First-principles data

amorphous InGaZnO4 of low density (5.53 g/cm³), In atom (with a share of the trapped electrons; neighbours O at 2.13, 2.17, 2.21 and 2.27 Å; nearest metal In at 2.76 Å; 2.05 Å from the defect) at an O vacancy (charge 0; the missing O was bonded to 4 In; nearest metals In at 2.0 Å, In at 2.1 Å, In at 2.5 Å, In at 2.5 Å and Ga at 3.5 Å) by HSE06 ΔSCF on r²SCAN geometries (remark: not checked against measurements; a learned potential made the glass) → core-level In 3d binding-energy shift (relative to its element's mean in the defect-free film) -0.07 eV